Calculated properties

r2SCAN+rVV10 gives Ba3 Fe1 Mn2 O9 (P3m1) (+1.5% biaxial strain in the (0001) plane) a density of electronic states g(E) within roughly 0.4 eV on either side of the Fermi level of 0.468 states/eV per atom, a degree of spin polarisation around EF of 33.24 % and a maximum atom-resolved spin moment of 3.589 μ_B.
EAM (force field) predicts that MoPt5Cu4 (P4/mmm) (remark: without LO-TO splitting) has an ω_max(Γ) of 234 cm-1.
optPBE-vdW predicts that Ga1 P2 Pt10 Ti1 (I4/mmm) has a volume per atom of 15.7 Å³ per atom.
MACE-MPA-0 (machine-learned potential) predicts that Pd1 Se1 (P6_3/mmc) has a shear modulus (VRH average) of 7.38 GPa, a modulus of elasticity (Hill average) of 21.66 GPa, a single-crystal elastic constant C11 of 124.2 GPa, a single-crystal elastic constant C12 of 117.5 GPa, a single-crystal elastic constant C13 of 94.03 GPa and a single-crystal elastic constant C33 of 155.2 GPa.
PBEsol gives Co6 Mn5 Si1 (Immm) a cell parameter a of 3.952 Å, a lattice constant b of 5.603 Å, a unit cell dimension c of 11.88 Å, a ρ_calc of 8.288 g/cm3, a mean nearest-neighbour distance of 2.415 Å and a minimum first-shell coordination distance d_min of Si of 2.411 Å.
HSE06 predicts that Mn4 Pb1 Se2 Te3 (I-4m2) (on the lattice of PbCd4Se2Te3) has a magnetic moment per atom of 2.00 μB/atom.
HSE06 predicts that Pb4 S1 Se2 Te1 (Cmmm) has a volume per atom of 29.9 Å³ per atom.
PET-OMat-S (machine-learned potential) gives Ce1 Ni1 (Cmcm) (+0.5% uniaxial strain along [010]) a volume per atom of 20.2 Å³ per atom.
PBEsol gives Mn4Co2GaSi (P-4m2) (+1.2% biaxial strain in the (001) plane) (remark: doubtful) a strain along the (001) plane normal of -1.321 %.
LDA predicts that AuCu2Hg (I-4m2) (remark: doubtful: it includes the strain energy of another functional's geometry) has a ΔHf of 0.04 eV per atom.
PET-OMat-S (machine-learned potential) predicts that C4 Hf1 Mo1 Ti2 (C2/m) has a compression modulus of 265 GPa.
r²SCAN predicts that Fe4 Ga1 Ti3 (P4/mmm) has a cell parameter a of 2.930 Å, a unit cell dimension c of 11.55 Å, a ρ_calc of 7.311 g/cm3, a mean nearest-neighbour distance of 2.511 Å, a minimum first-shell coordination distance d_min of Ga of 2.510 Å and a distance from gallium to the furthest atom in its first coordination sphere of 2.930 Å.